Computed values

## Cs2InGaF6 (Fm-3m, No. 225)
r²SCAN results
volume: 18.9 Å³/atom

## Cs3CoI5 (P6_3mc, No. 186)
GGA-PBE results
density: 3.42 g/cm³
energy above competing phases: 26 meV/atom
cohesive energy: 2.60 eV/atom

## CdI2-type VBr2 (P-3m1)
r2SCAN+U results
volume: 27.2 Å³/atom

## Pr2Fe2O3Se2 (I4/mmm)
r²SCAN results
remark: 4f moments left out
net magnetic moment: 0.00 μB/atom